cubic Cu₇Si [Fm-3m] by r²SCAN -> theoretical band gap 0.00 eV
D019 lanthanum trialuminide by GGA-PBEsol -> resistivity at 300 K 24.9 μΩ cm
orthorhombic B₂NP [Pmc2₁], -2.4% equibiaxial strain in (100) by r²SCAN -> energy relative to the unstrained cell 21.82 meV/atom, mean in-plane stress, positive in tension -17.09 GPa
La2Ni3Ge [R-3m] by HSE (remark: doubtful: it relaxed to a cell whose proportions differ from the given one's by over 8%) -> lowest optical phonon at the zone centre (negative if imaginary) 13.57 cm⁻¹